Calculated properties

| Crystal | System | Functional | Remark | Median diffusion barrier over 3 cells (highest point on the lowest-barrier path through the glass, relative to the lowest-energy site) [eV] |
|---|---|---|---|---|
| non-crystalline WO₃ | one N2 molecule | r2SCAN on r2SCAN+rVV10 geometries | not checked against measurements; a learned potential made the glass; its cells are open ones, with large voids; in some cells the gas only turns or shifts at the saddle, or a lower path may be missing, or the top is approximate, as no saddle converged, or what the saddle joins is unconfirmed, or counted from a lower form of the glass, or the barrier is only a lower bound for its path | 0.09 |